{"compound": "La3In2Ga", "space_group": "P-3m1", "system": "+1.5% uniaxial strain along [11-20]", "method": "DFT-PBEsol", "remark": "without LO-TO splitting", "maximum zone-center phonon frequency (no LO-TO splitting) [1/cm]": 145}
{"compound": "Ba2CaF6 (barium calcium fluoride)", "space_group": "Immm", "method": "r2SCAN+rVV10", "calculated electronic band gap [eV]": 7.19}